DFT results

Crystal	System	Theory	Remark	log10 of the site-normalized net reaction rate in s⁻¹ at 150 °C, with competing channels neglected	log10 of the site-normalized net reaction rate in s⁻¹ at 250 °C, with competing channels neglected	log10 of the site-normalized net reaction rate in s⁻¹ at 350 °C, with competing channels neglected	log10 of the site-normalized net reaction rate in s⁻¹ at 450 °C, with competing channels neglected
amorphous HfO2 with 6.7 OH per nm²	reaction C2H5S* + H2O → EtSH + OH* at a full inhibitor layer of ethanethiol (bound by EtSH + OH* → C2H5S* + H2O; 3.3 per nm²), 1.19 nm² cell, gas at 10 Pa	transition-state theory on ωB97M-V//r²SCAN+rVV10	r2SCAN+rVV10 missed its lab check on layers' densities and losses; one patch of a glass that a learned potential made; the reference surface relaxed to a lower form; the saddle may be that of another motion	-1.0	-0.8	-0.7	-0.6